Simulation summary

HSE06 hybrid DFT predicts that Be4Sn4P4Bi3Sb [P1] has a mean distance from Sb to its 2 nearest neighbours of 2.482 Å.
HSE06 hybrid DFT predicts that Ba2SbAs3P2 [P1] has a mean distance from Sb to its 2 nearest neighbours of 2.570 Å.